Computed values

Within r²SCAN, a neutral Zn-on-Cu antisite (Zn$_\text{Cu}$) in tetragonal Al$_2$ZnCu$_4$Mn [P4/mmm] (32-atom supercell, elemental reference states) (remark: doubtful: it includes the strain energy of another functional's geometry) is found to have a defect formation enthalpy ΔH$_f$ of 0.37 eV.
A neutral O interstitial (O$_\text{i}$) in rhombohedral ZnMg$_3$Ca$_2$ [R-3m] (24-atom supercell, elemental reference states) was studied in HSE (remark: doubtful: it includes the strain energy of another functional's geometry), where its defect formation enthalpy ΔH$_f$ equals -4.62 eV.
Within GGA-PBEsol, a neutral Ga-on-In antisite (Ga$_\text{In}$) (site 1 of 2) in tetragonal GaIn$_4$As$_5$ [I-4m2] (30-atom supercell, elemental reference states) is found to have a defect formation enthalpy ΔH$_f$ of -0.17 eV.
Within optB88-vdW, neutral interstitial In (In$_\text{i}$) in tetragonal In$_2$Pt$_8$P [P4/mmm] (33-atom supercell, elemental reference states) (remark: doubtful: it includes the strain energy of another functional's geometry) is found to have a defect formation enthalpy ΔH$_f$ of 3.55 eV.